DFT results

Formula, Symmetry, System, Method, Remark, Result
KAuTe2, P4/mbm, "(100) surface, 4.0 Å film", DFT-PBEsol, -, surface energy γ 0.16 J m-2
orthorhombic Ba₅Pt₂In, Fmmm, "V_Ba× (14-fold site), 32-atom supercell", rev-vdW-DF2, -, electronic density of states near the Fermi level (within about 0.4 eV) 0.745 states/eV per atom
tetragonal Ni₂B, I4/mcm, "Sb_Ni, on 1 of 16 sublattice sites", rMS-RPBEl, doubtful: it includes the strain energy of another functional's geometry, substitutional energy 2.50 eV
trigonal AuSnAs, P3m1, "Bi_Sn, on 1 of 9 sublattice sites", hybrid DFT (HSE06), doubtful: it includes the strain energy of another functional's geometry, substitutional energy 0.27 eV
orthorhombic SnGeO₃, Cmcm, -, HSE06+D3(BJ), -, computed energy band gap 1.33 eV
tetragonal Cu₃Sn, I4/mmm, -, DFT-PBEsol, -, electronic density of states near the Fermi level (within about 0.2 eV) 0.239 states/eV per atom; mean Fermi velocity ⟨v_F⟩ 9.840 10⁵ m/s
tetragonal Ti₂NiPtAl₁₀, I4/mmm, -, EAM (force field), doubtful: it relaxed to a cell whose proportions differ from the given one's by over 8%, atomic volume 17.3 Å3/atom
Fe4Ni5, I4/mmm, "(100) surface, 11.3 Å film", HISS, doubtful: it includes the strain energy of another functional's geometry, surface energy γ 1.63 J m-2
tetragonal ordered BaZr₀.₅Ti₀.₅O₃, P4mm, "Bi_Zr, on 1 of 4 sublattice sites", DFT (r2SCAN), -, substitutional energy 8.86 eV
Mg3ZnO4, Cm, "(010) surface, 6.6 Å film", DFT-PBEsol, -, E_vac − E_CBM 3.07 eV
fluorite-type PtSn₂, Fm3̄m, "vanadium replacing tin, on 1 of 16 sublattice sites", DFT-PBEsol, doubtful, substitutional energy 0.87 eV
tetragonal NiAl₄, I4/mmm, "(110)-oriented surface, 3.9 Å thick layer", HISS, -, electronic density of states near the Fermi level (within about 0.2 eV) 0.451 states/eV per atom
rhombohedral Be₁₇Zr₂, R3̄m, "V_Zr×, 38-atom supercell", HSEsol+SOC, -, electronic density of states near the Fermi level (within about 0.4 eV) 0.143 states/eV per atom
trigonal ordered Cd₀.₇₅Hg₀.₂₅Te, P3m1, "(112̄0)-oriented surface, 6.9 Å thick layer", hybrid DFT (HSE06), -, surface energy γ 0.19 J m-2
rhombohedral LiLa₂FeO₆, R3̄, "Cd_Fe, on 1 of 4 sublattice sites", PBEsol+SOC, not the ground state, max. atomic spin moment m_s 2.281 Bohr magnetons; magnitude of the largest atomic orbital magnetic moment 0.014 Bohr magnetons
cubic RuRhAlSi, F4̄3m, "(110)-oriented surface, 4.2 Å thick layer", vdW-DF3-opt1, -, computed energy band gap 0.00 eV
monoclinic Mg₃Au₂InGe₃, Cm, -, hybrid DFT (HSE06), -, E_f -0.19 eV atom⁻¹
Sr3CaO4, Pm-3m, "neutral Ca-on-Sr antisite, 32-atom cell", optB88-vdW, -, computed largest eigenvalue gap in the neighborhood of the Fermi level 3.411 eV; computed energy separation between the highest filled and lowest empty states 3.411 eV
tetragonal YFe₂Ge₂, I4/mmm, "Co_Fe, on 1 of 10 sublattice sites", DFT-PBEsol, -, electronic density of states near the Fermi level (within about 0.4 eV) 0.907 states/eV per atom; degree of spin polarisation around E_F -26.18 %; net spin magnetisation per cell 3.719 Bohr magnetons; max. atomic spin moment m_s 1.119 Bohr magnetons
cubic CoPSe, P2₁3, "(001)-oriented surface, 13.8 Å thick layer", HSEsol, -, computed energy band gap 1.09 eV
Ca2MgAg3, P-3m1, "(10-10) surface, 4.3 Å film", HSEsol, -, electronic density of states near the Fermi level (within about 0.2 eV) 0.367 states/eV per atom
monoclinic Y₃LuSi₄, Cm, -, DFT-PBEsol, -, compression modulus 94 GPa
Ta2CrB6, P6/mmm, -, DFT (r2SCAN), -, a-axis lattice constant 3.067 Å; c 9.669 Å
orthorhombic CsYLuBr₇, Amm2, -, DFT (r2SCAN), -, electron effective mass m* 0.92 m₀